DFT-LDA gives perovskite SrTiO3 ((110) film clamped to the lattice of SrIrO3, space group Cc, pseudocubic axes a ≤ b, single domain at 0 K and fixed strain) (remark: the same calculation in r2SCAN+rVV10 missed its lab check; a very soft mode makes the permittivity uncertain normal to the film; the cell is polar, so this may be a frozen ferroelectric's response; omits the quantum motion that keeps real SrTiO3 non-polar) a mean static relative permittivity of 520, a static dielectric constant perpendicular to the film of 424, a static k-value in the a direction of 630, a static dielectric constant along b of 630 and a static k value in the c direction of 306. CCSD(T)//ωB97X-D3(BJ) gives Cl atom loss from gaseous YHCl2 to form YHCl (remark: not checked against measurements) a 0 K bond dissociation energy of 5.39 eV. ωB97M-V/C-PCM//B3LYP-D4 predicts that the aqueous cleavage of the Ti-N bond of Ti(OOH)(OH)2-NHTi(OH)3 (a cluster model of titanium nitride in peroxide) by water (3 further explicit waters, in pure water, hydrolysis) (remark: this method missed its lab check; the metal has fewer neighbors than in many solids, so may react far more easily than its film; the metal may hold too few waters; ωB97M-V's barriers on metals are below measured ones; forms with a further bridge, which can be much lower, were left out) has an overall free-energy barrier ΔG‡ (25 °C, largest climb from the reactants or any earlier minimum) of 15.9 kJ mol⁻¹ and a lg(k/s⁻¹) per bond from Eyring theory in pure H2O at 25 °C of 10.0. ωB97M-V//ωB97X-D3(BJ) gives the dissociative attachment process e + WSCl2 → Cl + WSCl⁻ in the gas phase (remark: not checked against measurements; a ground state's spin is unsure) a 0 K thermochemical limit for the reaction of 2.30 eV. r2SCAN with HSE06 band edges gives N at an interstitial site in m-zirconia (in the growth that favours it most, with chemical potentials relative to the elements of -1.03 eV for N) (remark: a lower state may be missing; not checked against measurements) an energy of formation for net charge +3 with the electron chemical potential at the VBM of 0.05 eV, an energy of formation for net charge +2 with the electron chemical potential at the VBM of 1.10 eV, an energy of formation for net charge +1 with the electron chemical potential at the VBM of 3.06 eV, an energy of formation for net charge 0 with the electron chemical potential at the VBM of 5.44 eV, an energy of formation for net charge -1 with the electron chemical potential at the VBM of 7.96 eV and an energy of formation for net charge -2 with the electron chemical potential at the VBM of 12.22 eV. CCSD(T)//PBE0-D3(BJ) predicts that the gas-phase reaction Ru(Me-amd)2(CO)2 + H2 → RuH(Me-amd)(CO)2 + HMe-amd (Me-amd: N,N'-dimethylacetamidinato) (remark: not checked against measurements) has a molar enthalpy of reaction, Δ_rH_m, at 298 K of 61.6 kJ mol⁻¹. r²SCAN gives interstitial Rh in amorphous Al2O3 (charge 0, mean over cells) (remark: a learned potential made the glass) a Rh Bader charge, initial configuration of migration of -0.12 e, a total magnetisation at the starting point of the migration path of 1 Bohr magnetons, a nearest-neighbor distance of Rh in the initial state of migration of 2.15 Å and a network deformation energy of the glass in the initial configuration of the diffusion hop of 0.83 eV. GGA-PBEsol predicts that polar orthorhombic (Pca21) Hf0.5Zr0.5O2 with Y on 6.25% of the cation sites and compensating vacancies on 1.56% of the O sites ((111) film at -2% biaxial strain, one quasi-random Hf15Zr15Y2O63 cell) (remark: not checked against measurements) has a calculated band-gap energy (counting any defect levels) of 3.4 eV.